[ωB97M-V//ωB97X-D3(BJ)] gaseous V(SH)2, name: bis(sulfanyl)vanadium: anion relaxation energy (E_relaxed − E_neutral geometry) = -0.08 eV
[optB88-vdW//rev-vdW-DF2] surface reaction SiHI₃_ads → SiHI₂_ads + I_ads on CoSi(100), Co/Si termination (remark: not checked against measurements; an adsorbate has partly split): ΔE_rxn (species adsorbed separately) = -0.36 eV
[PBE0-D3(BJ) on r²SCAN+rVV10 geometries] Y₂Si₂O₇ with an amorphous structure, reaction Si-O + H2O → Si-OH + H-O of one molecule with one Si-O bond, for cleavage of an individual 1.57 Å Si–O bond chosen for a low-lying transition state, target Si bearing 4 O, departing O shared by 1 Si and 1 Y, bridging angle 139° (remark: a learned potential made the glass): computed band gap at Γ of the host cell before the molecule is added = 6.71 eV, computed Γ-point band gap of the supercell in the pre-reaction complex = 6.73 eV
[CCSD(T)//ωB97X-D3(BJ)] F atom elimination from RhFCl₂ upon gas-phase electron capture to leave the RhCl₂⁻ anion (remark: not checked against measurements): reaction threshold energy from thermochemistry at 0 K = -0.48 eV
[rev-vdW-DF2] Br₂(ads) on TiN(111) with NH termination, one NH on every next nitrogen lattice site, coverage 1.08 per nm², reacted: split into Br (on Ti) and Br (unbound), 1 Br-Br bond opened (remark: not checked against measurements; an idealized termination): reactive adsorption energy from the gas (negative if exothermic) = -2.10 eV
[transition-state theory with Eckart tunneling on ωB97M-V//ωB97X-D3(BJ)] the gas-phase reaction MoOCl4 + SiH3OH → MoO(OSiH3)Cl3 + HCl, second reactant: a molecular model of a lone silanol, in its smallest model; surface modeled: silica (remark: not checked against measurements): log10 rate constant (cm3 molecule-1 s-1, 100 °C, high-P limit) = -16.7, log10 rate constant (cm3 molecule-1 s-1, 200 °C, high-P limit) = -16.3, log10 rate constant (cm3 molecule-1 s-1, 300 °C, high-P limit) = -16.0, log10 rate constant (cm3 molecule-1 s-1, 400 °C, high-P limit) = -15.7
[r²SCAN+rVV10] In single atom on defective free-standing 1H-MoS₂ monolayer with one missing Mo atom (remark: not checked against measurements; leaving the opening costs more): through-plane migration barrier across the sheet from the deepest site = 1.79 eV
[r²SCAN+rVV10] Ge(111):H, reaction Si2H6(g) + H* → SiH3* + SiH4(g) (exchange with a surface group; the molecule's Si atom gives one of its own H atoms to the leaving group, and takes the surface's) at a surface Ge atom, lateral cell area of 1.25 nm²: d(Si–Ge) at the TS (bond formed) = 3.49 Å, TS bond distance Si-H, shorter of the two bonds formed in the reaction = 1.62 Å, distance between Si and H at the transition state, the longer of two bonds the reaction forms = 2.24 Å, TS bond length of the Si–Si bond that is cleaved = 2.75 Å, d(Si–H) at the TS (bond cleaved) = 1.67 Å, d(Ge–H) at the TS (bond cleaved) = 1.56 Å
[HSE06 hybrid DFT] diamond cubic Si in Fd-3m, interstitial Sc, in its lowest form at each charge (remark: the spin is unsure): transition level ε(2+/+) measured from the VBM = 0.55 eV, shift per unit pressure of the (+2/+1) defect level measured from the valence band edge, ET − EV = -15 meV/GPa, pressure dependence of the (+2/+1) level depth below EC, d(EC − ET)/dP = -3 meV/GPa [measured: Si (Fd-3m): defect level below the conduction band 0.5 eV (for Sc, double donor, interstitial)]
[ωB97M-V//ωB97X-D3(BJ)] gas-phase dissociation CoCl2(SMe2)⁺ → CoCl(SMe2)⁺ + Cl (remark: not checked against measurements; a ground state's spin is unsure): dissociation energy (T = 0 K) = 1.84 eV
[transition-state theory on CCSD(T)//ωB97M-V] the gas-phase reaction NbH5 + NH3 → NbH4(NH2) + H2 (remark: not checked against measurements; the reactants first form a complex; the barrier from the reactants' complex may be much higher): log10(k_obs/s⁻¹) under pseudo-first-order conditions, 100 Pa co-reactant, 300 °C = 6.9, log10(k_obs/s⁻¹) under pseudo-first-order conditions, 100 Pa co-reactant, 400 °C = 6.3
[RPBE//rev-vdW-DF2] dissociation of adsorbed cyclo[C(CH₂CH₃)(SiI₃)CHCHCHCH] into adsorbed EtCp and SiI₃ on the Si-terminated (111) surface of CoSi₂ (remark: the reactant is unbound in this method, so this means little): intrinsic activation energy of the surface step, from the adsorbed reactant = 1.37 eV
[LAK ΔSCF on r²SCAN geometries] glassy InGaZnO₄, metal with a share of the trapped electrons at an O vacancy holding one H (charge -1; with two electrons trapped on metals) (remark: not checked against measurements; a learned potential made the glass; without the cell's charged background, about 0.2 eV higher per unit of positive charge; some sites may ionize in a larger cell; some sites aren't minima in HSE06; some sites include a lasting rearrangement of the glass; most sites are probably less stable than at charge +1): avg. ΔBE(Ga 2p) (25 Ga sites, vs. mean Ga BE of the defect-free film) = -0.57 eV, minimum Ga 2p core-level binding-energy shift over 25 Ga sites (relative to the Ga mean in the defect-free film) = -1.15 eV, shift in Ga 2p core-electron binding energy (ΔCEBE) from the Ga average of the film without defects, maximum of 25 gallium sites = -0.04 eV, avg. ΔBE(In 3d) (36 In sites, vs. mean In BE of the defect-free film) = -0.40 eV, minimum In 3d core-level binding-energy shift over 36 In sites (relative to the In mean in the defect-free film) = -1.03 eV, shift in In 3d core-electron binding energy (ΔCEBE) from the In average of the film without defects, maximum of 36 indium sites = 0.44 eV
[r²SCAN+SOC + Boltzmann transport with a constant relaxation time] Au₂In₂Sr in Pnma, after r2SCAN structural relaxation, unit cell with b < a < c (remark: the same calculation in r2SCAN missed its lab check on Hall coefficients for a constant mean free path): ordinary low-field Hall coefficient RH for B ∥ a at 295 K (negative for electrons) = 1.57 ×10⁻¹⁰ m³/C, ordinary Hall coefficient R0 at 295 K in a weak field parallel to b (negative for electron-like carriers) = 2.35 ×10⁻¹⁰ m³/C, ordinary weak-field Hall coefficient at 295 K with the field along the c axis (negative for electron-like carriers) = 4.57 ×10⁻¹⁰ m³/C, low-field ordinary Hall constant at 295 K, averaged over field directions (positive if hole-like) = 2.83 ×10⁻¹⁰ m³/C
[harmonic transition-state theory on RPBE//rev-vdW-DF2] dissociation of adsorbed MoHOCl₃ into adsorbed MoOCl₃ and H on Mo(110) (remark: only an estimate, as no saddle converged): log10 of the forward rate coefficient in s⁻¹ at 200 °C = 9.2, log10 of the forward rate coefficient in s⁻¹ at 300 °C = 9.9, log10 of the forward rate coefficient in s⁻¹ at 400 °C = 10.4, log10 of the reverse rate constant in s⁻¹ at 300 °C, per site at unit coverages = 7.6
[r²SCAN on r²SCAN+rVV10 geometries] bare (001) surface of monoclinic HfO₂, surface O atom (bonded to Hf, and to O of the adsorbate; 0.7 Å above the adsorbate-free surface's top heavy atom) beside reacted O3 (split into O2 (on Hf) and O (on Hf and O)), surface coverage 0.95 nm⁻² (remark: the surface is metastable, as it has a lower form; other products may be lower): ground-state q_Bader(O) = -0.35 e